First-principles data

Compound & Symmetry & Functional & Result \\
\hline
Hf2 N2 Sn1 Ti1 Zn2 & Amm2, No. 38 & r2SCAN & mean distance from Sn to its 4 nearest neighbours 2.460 Å \\
Cd3 K3 Na3 Pb2 S12 Sn1 & C2, No. 5 & r2SCAN & mean distance from Sn to its 4 nearest neighbours 2.399 Å; mean distance from Pb to its 4 nearest neighbours 2.493 Å \\
Al2 O11 Si3 Sn1 & P1, No. 1 & r2SCAN+D3(BJ) & mean distance from Sn to its 4 nearest neighbours 1.933 Å \\